Computed values

With TASK on r²SCAN geometries, we obtain for B-doped InGaZnO4 (R3m, 11.1% of In sites substituted, 1.4×10²¹ cm⁻³) (Ga and Zn ordered into separate layers, periodic C_1h impurity centers in the neutral charge state, lattice vectors from r2SCAN before doping, SOC off) (remark: not checked against measurements; another form is close in energy, and other methods may prefer it) an rms electron–defect scattering matrix element of the dopant multiplied by supercell volume Ω, for q = 0.73 Å⁻¹ at 1.51 eV from the conduction band edge of 85 eV Å³.

With r2SCAN, we obtain for In2O3 (Ia-3) doped with fluorine to 4.8×10²⁰ cm⁻³ (1.04% of the oxygen sites) (periodically repeated neutral dopants, lattice constants fixed at the undoped r2SCAN values, no SOC) (remark: not checked against measurements) an rms electron–defect scattering matrix element of the dopant multiplied by supercell volume Ω, for q = 0.54 Å⁻¹ at 0.99 eV from the conduction band edge of 42 eV Å³.